First-principles data

| Formula | Space group | Case | Functional | Remark | Result |
|---|---|---|---|---|---|
| Co4FePtNi12 | P-1 | +2% uniaxial strain along [100], other dimensions held | r²SCAN | - | density of states within about 0.4 eV of the Fermi level 0.948 states/eV per atom; spin polarisation near the Fermi level -70.10 %; largest spin moment on one atom 3.118 μB; energy relative to the unstrained cell 4.921 meV/atom; uniaxial stress, positive in tension 6.910 GPa |
| In2Sc3Ga2As7 | #107 | - | vdW-DF-C09 | - | density of states within about 0.4 eV of the Fermi level 0.371 states/eV per atom |
| Ni8AuCuSn2 | #156 | - | PBEsol | - | density of states within about 0.4 eV of the Fermi level 1.038 states/eV per atom |
| FeNi9Cu2 | #123 | +2.4% uniaxial strain along [001], other dimensions held | PBEsol | - | density of states within about 0.4 eV of the Fermi level 1.210 states/eV per atom; spin polarisation near the Fermi level -50.54 %; largest spin moment on one atom 2.751 μB; energy relative to the unstrained cell 5.213 meV/atom; uniaxial stress, positive in tension 6.471 GPa |
| Zr2Ti2Fe2As3 | #44 | - | r2SCAN+rVV10 | - | density of states within about 0.4 eV of the Fermi level 0.602 states/eV per atom; spin polarisation near the Fermi level -29.59 %; largest spin moment on one atom 2.380 μB |
| Sc4CSeS2 | #69 | - | PBEsol | - | density of states within about 0.4 eV of the Fermi level 0.350 states/eV per atom |
| WHf3S4Se4 | Cm | Cm order with 50% unlike pairs | PBEsol | doubtful: a label or description may not fit the structure that was computed | density of states within about 0.4 eV of the Fermi level 0.367 states/eV per atom; energy relative to the R3m order 0.491 meV/atom |
| Sn2CdS3 | #65 | Amm2 order | OFR2 | - | density of states within about 0.4 eV of the Fermi level 0.134 states/eV per atom |
| Mo3IrPtAl3 | #143 | P3 order with 50% unlike pairs | HSE03 | - | density of states within about 0.4 eV of the Fermi level 0.657 states/eV per atom |
| VWS3Se | #156 | at 8 GPa | r2SCAN+D3(BJ)-ATM | - | density of states within about 0.4 eV of the Fermi level 0.192 states/eV per atom; spin polarisation near the Fermi level -49.44 %; largest spin moment on one atom 0.847 μB |
| HgInGa4Te8 | #111 | - | LDA | - | density of states within about 0.4 eV of the Fermi level 0.345 states/eV per atom |
| FeZn5Cd | #40 | - | r²SCAN | - | density of states within about 0.4 eV of the Fermi level 0.412 states/eV per atom; spin polarisation near the Fermi level -36.97 %; largest spin moment on one atom 2.256 μB |
| HfZr3STe7 | P3m1 | -0.8% biaxial strain in the (0001) plane | optB88-vdW | - | density of states within about 0.4 eV of the Fermi level 0.317 states/eV per atom |
| CoGaGe | Pnma | -1.5% biaxial strain in the (001) plane | r²SCAN | - | density of states within about 0.4 eV of the Fermi level 0.552 states/eV per atom; energy relative to the unstrained cell 3.525 meV/atom; mean in-plane stress, positive in tension -2.886 GPa |
| Mn5FeC2 | #31 | - | AM05 | - | density of states within about 0.4 eV of the Fermi level 1.178 states/eV per atom |
| PdSn3P4 | Fmm2 | - | PBEsol | - | density of states within about 0.4 eV of the Fermi level 0.143 states/eV per atom |
| Co5Ga6 | #71 | -2% uniaxial strain along [100] | r²SCAN | doubtful: the average over energy may be far from the value at the Fermi level itself, and can even change the other way | density of states within about 0.4 eV of the Fermi level 0.477 states/eV per atom |
| Mg3HfTi2Cu6 | #65 | - | r²SCAN | - | density of states within about 0.4 eV of the Fermi level 0.550 states/eV per atom; spin polarisation near the Fermi level 17.90 %; largest spin moment on one atom 0.543 μB |
| Fe12NiPd3 | #221 | - | AM05 | - | density of states within about 0.4 eV of the Fermi level 1.038 states/eV per atom; spin polarisation near the Fermi level -65.61 %; largest spin moment on one atom 2.843 μB |
| CsNpAgS3 | #63 | +3.6% biaxial strain in the (001) plane | PBEsol | - | density of states within about 0.4 eV of the Fermi level 1.002 states/eV per atom; spin polarisation near the Fermi level 100 %; largest spin moment on one atom 2.993 μB; energy relative to the unstrained cell 14.69 meV/atom; mean in-plane stress, positive in tension 2.322 GPa |
| Ni9BiSb2O3 | #164 | +2.4% shear strain between [0001] and [1-100] | r²SCAN | - | density of states within about 0.4 eV of the Fermi level 0.677 states/eV per atom; energy relative to the unstrained cell 0.632 meV/atom; shear stress 0.654 GPa |
| RbTaH6 | #67 | at 2.5 GPa | optB88-vdW | - | density of states within about 0.4 eV of the Fermi level 0.227 states/eV per atom |
| Ge7SiC8 | R3m | - | GFN1-xTB (tight binding) | - | density of states within about 0.4 eV of the Fermi level 0.191 states/eV per atom |
| NbVTi2O8 | #21 | - | LAK | - | density of states within about 0.4 eV of the Fermi level 0.262 states/eV per atom; spin polarisation near the Fermi level 94.02 %; largest spin moment on one atom 1.751 μB |
| TaPt4Se8Te2 | #156 | - | optB88-vdW | - | density of states within about 0.4 eV of the Fermi level 0.375 states/eV per atom |
| V2GaS4 | #141 | +1% uniaxial strain along [110] | HSE06 | doubtful: the run may have ended in a false, metastable or unconverged electronic or spin state | density of states within about 0.4 eV of the Fermi level 0.172 states/eV per atom |
| Co6Mg3Al2Si | #71 | at 3 GPa | AM05 | - | density of states within about 0.4 eV of the Fermi level 0.664 states/eV per atom |
| Fe3PdPtNi7 | #47 | - | HSE12s | doubtful: the cell isn't fully relaxed | density of states within about 0.4 eV of the Fermi level 0.282 states/eV per atom; spin polarisation near the Fermi level -23.81 %; largest spin moment on one atom 3.642 μB |
| LiGaSe2 | #129 | Pccm order with 0% unlike pairs | LDA | - | density of states within about 0.4 eV of the Fermi level 0.602 states/eV per atom |
| EuHg | R-3m | - | PBEsol | - | density of states within about 0.4 eV of the Fermi level 3.368 states/eV per atom; spin polarisation near the Fermi level 80.24 %; shear modulus (Hill average) 9.36 GPa; Young's modulus (Hill average) 25.53 GPa; highest zone-centre vibration of the computed cell 102.4 cm⁻¹; largest spin moment on one atom 6.928 μB |
| CrNi2Al3 | #123 | -2% biaxial strain in the (001) plane | r²SCAN | not the ground state | density of states within about 0.4 eV of the Fermi level 0.502 states/eV per atom; largest spin moment on one atom 2.770 μB; energy relative to the unstrained cell 5.296 meV/atom; mean in-plane stress, positive in tension -3.610 GPa |
| NpAlGa | P63/mmc | - | PBEsol+SOC | - | density of states within about 0.4 eV of the Fermi level 1.354 states/eV per atom; largest spin moment on one atom 3.046 μB; largest orbital moment on one atom, in size 2.426 μB; energy relative to the P6/mmm order with 20% unlike pairs -10.15 meV/atom |